Simulation summary

Q: What does PBE give for ordered PbHf0.5Ti0.5O3 [#160]?
A: The min. optical phonon freq. at Γ (imag. as negative) is -43.16 cm-1 and the average electronic part of the relative permittivity is 6.678.

Q: What does SevenNet-0 (machine-learned potential) give for K2ZnZrO4 (potassium zinc zirconium oxide) [#216]?
A: The heat of formation is -1.99 eV atom⁻¹.

Q: What does HSE06@PBE give for NaZnHBr2 [#47]?
A: The computed energy band gap is 2.67 eV.

Q: What does PBEsol give for PbCdTe2 (lead cadmium telluride) [#115]?
A: The computed smallest valence-to-conduction band gap at the same k-point is 1.157 eV.

Q: What does PET-OMAD-S (machine-learned potential) give for TaNbCN [#156] ((0001) plane strained biaxially by -1.2%)?
A: The volume is 13.3 Å3/atom.

Task: estimate the LDA result for CoNi3Ge2Si2 [#25] (uniaxially strained by -3.6% along [010]).
Answer: N(E) within ~0.4 eV of EF 0.389 states/eV per atom

Task: estimate the PET-OMat-S (machine-learned potential) result for Ca2TiVO6 (calcium titanium vanadium oxide) [#123].
Answer: Hill-averaged shear modulus GH 80.48 GPa, E_VRH 209.2 GPa, elastic tensor component C11 277.9 GPa, elastic tensor component C12 104.7 GPa, elastic tensor component C13 133.3 GPa and elastic tensor component C33 268.8 GPa

Q: What does PBEsol give for ordered Ta0.125Nb0.875N [#25] (+4.5% strain along [010], no Poisson relaxation)?
A: The N(E) within ~0.4 eV of EF is 0.194 states/eV per atom, the energy difference ΔE with respect to the unstrained lattice is 39.62 meV/atom and the uniaxial stress (tension positive) is 26.67 GPa.